* alpha-quartz silica, (N_O–Fᵢ) defect complex, charge 0, C1 symmetry, local vibrational mode: the only one, shared by the defect's N and F, in a phonon gap: DFT-r2SCAN (remark: its lab check passed, but had no case like this) isotopic shift in harmonic frequency on replacing the defect's ¹⁴N with ¹⁵N -18.7 cm⁻¹, harmonic frequency shift on substituting ³⁰Si for ²⁸Si at a neighboring site 1.71 Å from the defect N atom -1.0 cm⁻¹
* IGZO (P2/m), (Si_Ga–Si_Ga) defect complex, Ga and Zn ordered in rows, charge +2, Ci but nearly C2h symmetry, local vibrational mode: the highest of 8: DFT-r2SCAN (remark: its lab check passed, but had no case like this) Δω_harm (²⁸Si → ³⁰Si, both defect Si atoms) -12.0 cm⁻¹
* β-silicon nitride (P6₃/m), (B_Si–P_Si) defect complex, charge 0, C1 symmetry, local vibrational mode: the 4th highest of 6, mostly of atoms other than the defect's P and B, in a phonon gap: DFT-r2SCAN (remark: its lab check passed, but had no case like this) harmonic vibrational frequency shift on substituting ¹⁰B for the defect's ¹¹B 2.6 cm⁻¹, isotopic shift in harmonic frequency on replacing ¹⁴N with ¹⁵N at a site 1.61 Å from the defect's B -12.5 cm⁻¹
* wurtzite GaN (P63mc), Be on Ga's site next to interstitial H, charge 0, C3v symmetry, local vibrational mode: the 3rd highest of 5, in a phonon gap: DFT-r2SCAN (remark: its lab check passed, but had no case like this) deuterium isotopic shift Δν in the harmonic approximation (D substituted for the defect H) -5.5 cm⁻¹, H/D wavenumber ratio in the harmonic approximation on deuteration of the defect 1.011, isotopic shift in harmonic frequency on replacing ¹⁴N with ¹⁵N at a site 1.01 Å from the defect's H -6.8 cm⁻¹
* hafnium oxide (Pca2₁), (Al_Hf–Si_Hf) defect complex, charge -3, C1 symmetry, local vibrational mode: the 2nd highest of 2: DFT-r2SCAN (remark: its lab check passed, but had no case like this; may lie within the host's longitudinal optical band) ²⁸Si→³⁰Si isotope shift of the harmonic frequency for the defect's Si atom -3.8 cm⁻¹
* α-alumina, (Oᵢ–Oᵢ) defect complex, charge 0, C2 symmetry, local vibrational mode: the highest of 4 found about its light atoms: DFT-r2SCAN (remark: its lab check passed, but had no case like this; the structure may be metastable in r2SCAN) change in harmonic vibrational wavenumber when oxygen-18 replaces both oxygen-16 atoms of the defect -34.9 cm⁻¹
* 4H-silicon carbide, (P_Si–Cᵢ) defect complex, 4H polytype, charge +1, Cs symmetry, local vibrational mode: the 4th highest of 4, in a phonon gap: DFT-r2SCAN (remark: its lab check passed, but had no case like this; the ground state's spin is unsure) harmonic isotopic shift Δν relative to ¹²C on ¹³C labeling of the defect's C atom -4.6 cm⁻¹
* diamond cubic Si (Fd-3m), N on Si's site next to interstitial H, charge 0, C3v symmetry, local vibrational mode: the 2nd highest of 3, 2-fold degenerate: DFT-r2SCAN isotopic shift in harmonic frequency on replacing the defect's ¹⁴N with ¹⁵N -17.4 cm⁻¹
* HZO (Pc), (Ti_Hf–Hᵢ) defect complex, polar orthorhombic phase, Hf and Zr in alternate (001) planes, charge +1, C1 symmetry, local vibrational mode: the highest of 2, mainly a stretch of O-H: DFT-r2SCAN deuterium isotopic shift Δν in the harmonic approximation (D substituted for the defect H) -989.1 cm⁻¹, H/D wavenumber ratio in the harmonic approximation on deuteration of the defect 1.375, ¹⁶O → ¹⁸O isotope shift of the harmonic frequency for an O atom 0.97 Å from the defect H atom -11.3 cm⁻¹
* hafnium silicate (I4₁/amd), (v_Si–Hᵢ) defect complex, charge -3, C1 but nearly Cs symmetry, local vibrational mode: the only one, mainly a stretch of O-H: DFT-r2SCAN deuterium isotopic shift Δν in the harmonic approximation (D substituted for the defect H) -931.3 cm⁻¹, H/D wavenumber ratio in the harmonic approximation on deuteration of the defect 1.373, ¹⁶O → ¹⁸O isotope shift of the harmonic frequency for an O atom 0.98 Å from the defect H atom -11.3 cm⁻¹
* monoclinic gallium oxide, (N_O–Hᵢ) defect complex, charge 0, at a 3-fold site of O, Cs symmetry, local vibrational mode: the 2nd highest of 3, a bend or wag of H across its bond to N: DFT-r2SCAN deuterium isotopic shift Δν in the harmonic approximation (D substituted for the defect H) -319.1 cm⁻¹, H/D wavenumber ratio in the harmonic approximation on deuteration of the defect 1.353, isotopic shift in harmonic frequency on replacing the defect's ¹⁴N with ¹⁵N -1.9 cm⁻¹